Task: estimate the r2SCAN+U result for monoclinic F6H2MgMn (P21/c).
Answer: volume 11.8 Å³/atom